Simulation summary

[TASK on r²SCAN+rVV10 geometries] a shorted capacitor of polar (Pca21) Hf0.5Zr0.5O2 (001) between Ti-ended TiN(111) electrodes, 8 cation planes thick, ordered alloy, rock-salt TiN strained to fit the film, abrupt single-domain model, polarization counted from cubic fluorite, with 1 O removed for each outermost cation at its top interface, at the bottom electrode (remark: the same calculation in r2SCAN+rVV10 missed its lab check; a band edge is near the Fermi level in r2SCAN+rVV10, so carriers may spill into the film; electrons in the film probably pin an interface's barrier; includes any change in the interface's bonding): switching-induced shift of the electron injection barrier (P away from minus toward the electrode) = 0.49 eV
[r²SCAN ΔSCF on r²SCAN+rVV10 geometries] amorphous Al2O3 with 7.2 OH per nm², surface O atom (bonded to Al, and to W of the adsorbate; 0.5 Å below the adsorbate-free surface's top heavy atom) beside the adsorbed product of the step O-H* + WF6 → O-WF5* + HF, coverage 0.90 per nm² (remark: its lab check passed, but had no case like this; one small patch, and a learned potential made the glass; the surface is metastable, as it has a lower form; the product may have lower forms): binding energy Eb of the oxygen 1s level with respect to the vacuum level of the surface without adsorbates (calibrated to one measured line) = 537.07 eV, O 1s BE shift from the substrate signal = 1.04 eV, ΔBE_initial(O 1s) vs. substrate peak = 1.44 eV, final-state (screening) contribution to the O 1s binding energy shift from the substrate line = -0.40 eV
[DD-r²SCAN] monoclinic Ga2O3, complex formed by Be substituting for Ga and Sn substituting for Ga (Be_Ga–Sn_Ga), energetically preferred configuration in each charge state (remark: the supercell may bias an open shell's anisotropy; not checked against measurements): sensitivity of the defect formation energy to biaxial tensile strain in the (001) plane, charge state +1, electron chemical potential at the VBM = 46 meV/%, linear coefficient of E_f(ε) for uniaxial stress in the [100] direction, ε > 0 in tension, charge state +1, εF at the VBM = 17 meV/%
[r²SCAN+rVV10] Hf0.5Zr0.5O2 (polar orthorhombic, No. 29) doped with Sc and Mo on 12.5% and 6.25% of the cation sites respectively, unstressed, one Hf13Zr13Sc4Mo2O64 SQS, +P to −P along the lowest unconstrained path located, 32 f.u. switched (remark: not checked against measurements): barrier height for polarization switching = 26.4 meV per formula unit
[r²SCAN ΔSCF on r²SCAN+rVV10 geometries] NH2/H-terminated AlN(10-10) (one NH2 on each top-layer Al, one H on each top-layer N), Al atom (in C2H8AlN2; bonded to N and C, and to 2 N of the surface) of the adsorbed product of the step N-AlEt2* + N2H4 → N-AlEt(NHNH2)* + C2H6 (earlier: AlEt3 monomer binds at N-H and loses Et as C2H6), coverage = 1.08/nm2 (remark: its lab check passed, but had no case like this; its calibration, in a metal, may not carry over; the product may have lower forms): binding energy Eb of the aluminum 2p3/2 level with respect to the vacuum level of the surface without adsorbates (calibrated to one measured line) = 77.21 eV
[PBEsol] Mo diffusion in the Ir bulk (remark: the same calculation in r2SCAN missed its lab check): Mo–V pair migration energy (Ir sites) = 3.12 eV
[ωB97X-D3(BJ)] gaseous Co(NH2)(iPr-amd)⁺, quintet, cation of: amido(N,N'-diisopropylacetamidinato)cobalt (remark: a ground state's spin is unsure): shortest distance from the central cobalt atom to a ligand nitrogen atom = 1.794 angstrom, longest center-to-ligand Co–N distance = 2.087 angstrom, smallest N–Co–N valence angle = 63 degrees, largest ∠N–Co–N = 167 degrees
[LAK on r²SCAN geometries] a-In–Ga–Zn–O with cation ratio In:Ga:Zn = 1:3:2, Ga atom (bonded to 4 O at 1.80 to 1.86 Å) (the higher in coupling of 2 such), quenched, defect-free, sample ID 6 (remark: such values missed their lab check; a learned potential made the glass): ⁷¹Ga NMR quadrupolar coupling parameter C_Q = 7.5 MHz
[r²SCAN] cubic InP in F-43m, complex formed by Mg substituting for In and P on the In site (Mg_In–P_In), charge 0, C1 symmetry, local vibrational mode: the 2nd highest of 12 found about its light atoms (remark: further local modes may be missing): KE(defect Mg)/KE(mode) = 0.42, fraction of the mode's kinetic energy on a P atom 2.51 Å from the defect's Mg atom (larger fraction of 2 such atoms) = 0.26, fraction of the mode's kinetic energy on a P atom 2.51 Å from the defect's Mg atom (smaller fraction of 2 such atoms) = 0.20, angular deviation from ⟨110⟩ of the motion of the magnesium atom in the defect = 3 degrees
[harmonic transition-state theory on optB88-vdW//rev-vdW-DF2] the reaction AlH(acac)* → Al(acac)* + H* on Al/Ru-terminated RuAl(110), acac: acetylacetonate (remark: the same calculation in rev-vdW-DF2 missed its lab check on barriers): log10 of the forward rate constant in s⁻¹ at 200 °C = 10.9, log10 of the forward rate constant in s⁻¹ at 300 °C = 11.4, log10 of the forward rate constant in s⁻¹ at 400 °C = 11.7
[optB88-vdW//rev-vdW-DF2] breakdown of Rh(CH2CHCH2)3* into Rh(CH2CHCH2)2* and CH2CHCH2* on an Rh(111) surface carrying a preadsorbed H layer of 5.1 atoms per nm², surface cell area 1.57 nm² (remark: the same calculation in rev-vdW-DF2 missed its lab check on clean surfaces' barriers; DFT didn't follow the whole path): ETS relative to the gas-phase reactant = -2.23 eV
[r²SCAN] Si-doped Σ27(115)[1-10] STGB in fcc Cu, Cu substitutional site, 3.1 Å off the boundary plane, 1 solute/1.00 nm² (remark: this method missed its lab check): energy of the segregated solute minus that of the solute on a substitutional site in bulk Cu = -0.07 eV
[r²SCAN] zinc-blende AsGa in F-43m, complex formed by Si substituting for As and a vacancy on the Ga sublattice (Si_As–V_Ga), energetically preferred configuration in each charge state (remark: the pair may not be bound): P_min (q = -3, EF at VBM), lowest principal value of the elastic dipole tensor Pij (P > 0 for expansion) = -9.8 eV, elastic dipole tensor, middle principal component, q = -3, EF at VBM, positive if the defect expands the lattice = -3.8 eV, largest principal value of the elastic dipole tensor in charge state -3 with the Fermi level at the VBM (positive for lattice expansion) = -3.8 eV
[RPBE on rescaled r²SCAN geometries] WSi2 in I4/mmm, free-standing 1.14 nm thick (110) film, 5 atomic layers, with 5.6 H atoms/nm² adsorbed in an ordered layer on the top face (remark: not checked against measurements): hydrogen adsorption energy ΔE_ads per adatom (referenced to ½ H2, negative if favorable, without zero-point correction) = -0.39 eV
[transition-state theory on HSE06-D3(BJ)//r²SCAN+rVV10] α-cristobalite SiO2(101) with 4.9 single silanols per nm², reaction O-H* + BH3 → O-BH2* + H2 (first ligand exchange), 1.63 nm² cell (remark: r2SCAN+rVV10 missed its lab check on barriers): log10 of the rate constant (s⁻¹) for reaction from the adsorbed state at 400 °C = 5.4
[PBEsol] Mo in Im-3m, ordered substitutional alloy with Se occupying 1/16 of the Mo sites, neutral Mo15Se supercell, space group Pm-3m, uniaxial tension along [100], transverse stresses relaxed: tensile Cauchy stress σ at a strain of 13.8% = 24.0 GPa, tensile Cauchy stress σ at a strain of 15% = 22.9 GPa